Simulation summary

crystal; symmetry; case; theory; result
Hf2SnSiO8; I-4m2, No. 119; -; r2SCAN meta-GGA; volume 11.9 A^3/atom
TaWSe4; Cm, No. 8; -; PBE+D3(BJ); mean layer spacing 6.253 Å
ordered Ge1.5Si1.5N4; Imm2, No. 44; Al substitutional on Si (6-fold site), sublattice concentration 1/6; DFT-LDA; "total magnetic moment per cell 0.903 Bohr magnetons; largest atomic spin magnetic moment 0.097 Bohr magnetons"
vacancy-ordered double perovskite Cs2PtBr6; Fm-3m; (110) surface, 11.3 Å film; r2SCAN meta-GGA; "nearest-neighbor distance averaged over all atoms 2.768 Å; slab thickness between the outermost nuclei 11.07 Å; shortest interatomic contact 2.481 Å"
AlIn2GaO6; P-6m2, No. 187; neutral In vacancy defect, 40-atom supercell; optB88-vdW; "total magnetic moment per cell 2.997 Bohr magnetons; largest atomic spin magnetic moment 0.308 Bohr magnetons"
FeAl2O4; Fd-3m, No. 227; neutral Al vacancy defect, 28-atom supercell; DFT (PBEsol); "mean outward NN displacement Δr around the defect 0.202 Å; maximum change in position of a host atom 0.259 Å"
ordered InSb0.5As0.5; P-4m2, No. 115; -; revPBE; "frequency of the highest optical mode at Γ in the computed cell 178.3 cm⁻¹; ΔH_mix relative to InSb (F-43m) and InAs (F-43m) 21.29 meV atom⁻¹"
TiCu; -; (001)-oriented film, ~12 Å thick; DFT (PBE); "lattice parameter along the a axis 3.125 Å; nearest-neighbor distance averaged over all atoms 2.595 Å; z_max − z_min of the atomic positions 9.968 Å"